Calculated properties

At the HSE06 level, a neutral Ga interstitial in Zr2GaN in P63/mmc (32-atom cell) shows a DOS near EF (about ±0.4 eV) of 0.302 states/eV per atom.
According to r2SCAN+rVV10+SOC, a Bi_Sb center in hexagonal As1 Sb3 Zr5 in P63/mcm, hexagonal (1 of 12 replaced) has a DOS near EF (about ±0.4 eV) of 0.530 states/eV per atom.
At the PBEsol level, tetragonal Bi1 Fe1 O4 in I41md, tetragonal shows a DOS near EF (about ±0.4 eV) of 0.218 states/eV per atom, a spin polarization ratio near the Fermi energy of -33.32 %, a G_Hill of 38.32 GPa, a Hill-averaged Young's modulus of 103.0 GPa, a c11 of 193.9 GPa and a c12 of -2.45 GPa.
At the SG4 level, Y9Cu2Pd22Au3 in P1 (far pair) shows a DOS near EF (about ±0.4 eV) of 0.456 states/eV per atom.
At the r2SCAN level, a neutral Zr-on-Pd antisite in Zr4CoPd in P4/mcc (24-atom cell) shows a DOS near EF (about ±0.4 eV) of 1.124 states/eV per atom.
At the rMS-RPBEl level, a neutral Cu_Cd center in cubic Cd1 Cu4 Yb1 in F-43m, cubic (periodic cell with 24 atoms) shows a DOS near EF (about ±0.4 eV) of 0.473 states/eV per atom.
According to HSE06, a Ta_Nb center in A15 Nb3Ge (1 of 24 replaced) (remark: doubtful: the cells may differ in a second way, such as a distortion that only some of them made, so their differences needn't come from the stated change) has a DOS near EF (about ±0.4 eV) of 0.775 states/eV per atom.
According to HSE06, a neutral V_Fe center in monoclinic Ba1 Fe1 Ni1 P2 in C2, monoclinic (periodic cell with 30 atoms) has a DOS near EF (about ±0.4 eV) of 0.323 states/eV per atom, a spin polarization ratio near the Fermi energy of -5.79 %, a net μ_spin per cell of 1.125 μ_B and a maximum local spin moment of 2.986 μ_B.
According to r2SCAN, a Ge_Al center (next to 8 Al and 4 Mo) in orthorhombic Al12 Mo2 Ta1 Ti1 in Fmmm, orthorhombic (1 of 24 replaced) has a DOS near EF (about ±0.4 eV) of 0.342 states/eV per atom.
According to MVS, a neutral V_Ge center in tetragonal Ga1 Ge1 La1 Zn2 in P4/nmm, tetragonal (periodic cell with 40 atoms) has a DOS near EF (about ±0.4 eV) of 0.242 states/eV per atom.
At the WC level, a neutral V_In center in rhombohedral Cu9 In2 Zr1 in R-3m, rhombohedral (periodic cell with 36 atoms) shows a DOS near EF (about ±0.4 eV) of 0.455 states/eV per atom.
According to vdW-DF2, a Ni_Zn center (site 3 of 3) in tetragonal La2 Mg1 Si3 Zn4 in P-4m2, tetragonal (12.5% Ni doping) (remark: doubtful) has a DOS near EF (about ±0.4 eV) of 0.289 states/eV per atom.
According to PBEsol, a Cu_Ru center in tetragonal P2 Ru4 Y1 in P42/mnm, tetragonal (1 of 16 replaced) has a DOS near EF (about ±0.4 eV) of 0.748 states/eV per atom.
According to HSEsol, a neutral Mg_Y center in monoclinic La1 Mg9 Y2 in C2/m, monoclinic (periodic cell with 36 atoms) has a DOS near EF (about ±0.4 eV) of 0.625 states/eV per atom.
At the MVS level, trigonal Mo2 S5 Se3 Ta2 in P3m1, trigonal shows a DOS near EF (about ±0.4 eV) of 0.338 states/eV per atom.
At the rMS-RPBEl level, trigonal Mo1 Nb2 Ta2 W7 in P3m1, trigonal shows a DOS near EF (about ±0.4 eV) of 0.475 states/eV per atom.
At the optB88-vdW level, Heusler FeCo2Ge shows a DOS near EF (about ±0.4 eV) of 1.206 states/eV per atom and a maximum local spin moment of 2.755 μ_B.
According to PBEsol, a Cu_Ag center in trigonal Ag6 Ca2 Zn1 in P-3m1, trigonal (1 of 18 replaced) has a DOS near EF (about ±0.4 eV) of 0.379 states/eV per atom.
According to HSE06, monoclinic Ag1 Li2 Mg4 Ni2 in Cm, monoclinic has a DOS near EF (about ±0.4 eV) of 0.346 states/eV per atom.
According to PBEsol, tetragonal Al2 Co2 Hf1 Ir2 Mn1 in P-4m2, tetragonal has a DOS near EF (about ±0.4 eV) of 0.308 states/eV per atom, a spin polarization ratio near the Fermi energy of 43.89 % and a maximum local spin moment of 3.087 μ_B.
According to HISS, Hg substituting for In in In4Ga3AlSe8 in P-42m (1 in 8) has a DOS near EF (about ±0.4 eV) of 0.148 states/eV per atom.
According to r2SCAN, a Se_N center in delta′-NbN in P63/mmc, hexagonal (1 of 18 replaced) has a DOS near EF (about ±0.4 eV) of 0.204 states/eV per atom.
According to AM05, a Sn_Al center (site 5 of 5) in orthorhombic Al7 Au1 La2 in C222, orthorhombic (1 of 21 replaced) has a DOS near EF (about ±0.4 eV) of 0.403 states/eV per atom.
According to r2SCAN, a neutral Ga-on-Ru antisite in RuPdGa2 in Fm-3m (32-atom cell) has a DOS near EF (about ±0.4 eV) of 0.433 states/eV per atom.
According to OFR2, rhombohedral Al4 In3 P4 Sb3 in R3m, rhombohedral has a DOS near EF (about ±0.4 eV) of 0.123 states/eV per atom.
At the PBEsol level, a neutral Ni-on-Al antisite (9-fold site) in La3NiAl5 in P31m (27-atom cell) shows a DOS near EF (about ±0.4 eV) of 0.661 states/eV per atom.
According to MS1, orthorhombic Hf1 Mo1 S2 Se1 Te1 in Imm2, orthorhombic has a DOS near EF (about ±0.4 eV) of 0.546 states/eV per atom.
According to HSE06, a Si_Al center in cubic Al3 U1 in Pm-3m, cubic (1 of 24 replaced) (remark: not the ground state) has a DOS near EF (about ±0.4 eV) of 0.389 states/eV per atom, a spin polarization ratio near the Fermi energy of 12.92 % and a maximum local spin moment of 2.402 μ_B.
At the PBEsol level, an In_Au center in face-centered cubic Au (1 of 27 replaced) (remark: doubtful) shows a DOS near EF (about ±0.4 eV) of 0.269 states/eV per atom.
According to PBEsol, a neutral Sc-on-Al antisite (6-fold site) in Sc3NiAl5 in P31m (27-atom cell) has a DOS near EF (about ±0.4 eV) of 0.483 states/eV per atom.
At the HSE06 level, orthorhombic As1 C2 Se1 Sn4 in Amm2, orthorhombic shows a DOS near EF (about ±0.4 eV) of 0.230 states/eV per atom.
At the PBEsol level, a neutral Ga vacancy (12-fold site) in YNi4Ga6 in P-6m2 (33-atom cell) shows a DOS near EF (about ±0.4 eV) of 0.447 states/eV per atom.